At the HSE06 ΔSCF on r2SCAN+rVV10 geometries level, a C atom (bonded to H, 2 C and Y; C-C 1.41 Å, C-Y 2.72 Å; one of 6 alike) of gaseous tris(methylcyclopentadienyl)yttrium (Y(MeCp)3) (single molecule in vacuum) (remark: its lab check passed, but lacked some of these elements) shows a core-level C 1s binding energy (from the vacuum level, calibrated to one measured line) of 289.36 eV and a core-level C 1s binding-energy shift (relative to C bonded to 4 H in gaseous CH4) of -1.48 eV.